Simulation summary

Within DFT-PBEsol, ScInN2 (R-3m) is found to have an electron effective mass of 0.70 m_0.

Within DFT (LDA), ordered K1.5Na0.5CrO4 (P-3m1) (+3% uniaxial strain along [0001]) (remark: doubtful) is found to have an electron effective mass of 4.73 m_0.

ordered WS0.25Se1.5Te0.25 (Cm) (-2.25% biaxial strain in the (100) plane, other dimensions held) was studied in rev-vdW-DF2 (remark: doubtful), where its electron effective mass equals 0.43 m_0.

Within AM05, Ca3LaTa3O12 (calcium lanthanum tantalum oxide) (R3m) is found to have an electron effective mass of 0.74 m_0.

Within DFT-PBE, GaAlWO6 (gallium aluminum tungsten oxide) (P-42_1m) is found to have an electron effective mass of 0.74 m_0.

cubic BaZrO3 (Pm-3m) (+1.5% biaxial strain in the (001) plane) was studied in AM05, where its electron effective mass equals 0.48 m_0.

Within DFT-PBEsol, cubic BTO (Pm-3m) is found to have an electron effective mass of 0.56 m_0. As measured, BaTiO3 (phase not stated) has an electron mass of 10 m_e (smallest effective mass, slightly oxygen-deficient).

Within SCAN, magnesium germanium nitride (MgGeN2) (R-3m) is found to have an electron effective mass of 0.40 m_0.

Within DFT (r2SCAN), Si8CGe7 (C2) (+1.5% biaxial strain in the (001) plane, other dimensions held) is found to have an electron effective mass of 0.29 m_0.

Within LAK, cesium silver antimony bromide double perovskite is found to have an electron effective mass of 0.29 m_0.

zinc sulphide (ZnS) (P6_3mc) (+1.6% biaxial strain in the (0001) plane, other dimensions held) was studied in DFT-PBEsol, where its electron effective mass equals 0.16 m_0. In experiments on unstrained ZnS (phase not stated), the electron mass is 0.28 m_e (300 K).

scandium aluminate (ScAlO3) (I4/mcm) (at 4 GPa) was studied in DFT-PBEsol, where its electron effective mass equals 1.16 m_0.